When monoclinic Zn₂CuCl₆ (space group C2/c, monoclinic) is calculated with r²SCAN+U+rVV10, the NN Cu–Cl separation is 2.25 Å and the NN Zn–Cl separation is 2.26 Å.
When Sc6PdGa5 (space group Cmmm) is calculated with r²SCAN, the NN Sc–Ga separation is 2.85 Å and the NN Sc–Pd separation is 2.87 Å.
We ran r²SCAN on hexagonal RhRuV (space group P6₃/mmc, hexagonal) and found that its NN V–Rh separation is 2.42 Å and its smallest ruthenium–ruthenium separation d_min is 2.65 Å.
We ran r²SCAN on ZrCo3B (space group Pm-3m) and found that its NN Co–B separation is 1.93 Å and its NN Zr–Co separation is 2.73 Å.
When monoclinic In₁₁MgBa (space group C2/m, monoclinic) is calculated with r²SCAN, the smallest indium–indium separation d_min is 3.03 Å, the NN Mg–In separation is 3.03 Å and the NN Ba–In separation is 3.85 Å.
When cubic TaTi₇N₈ (space group Fm3̄m, cubic) is calculated with r²SCAN, the NN Ti–N separation is 2.11 Å and the NN Ta–N separation is 2.14 Å.
We ran r²SCAN on NdCoGe2 (space group Cmcm) and found that its NN Co–Ge separation is 2.28 Å and its NN Nd–Ge separation is 3.15 Å.
We ran r²SCAN on cubic RuNiMgSc (space group F4̄3m, cubic) and found that its NN Mg–Ni separation is 2.70 Å, its NN Sc–Ni separation is 2.70 Å and its NN Sc–Ru separation is 2.70 Å.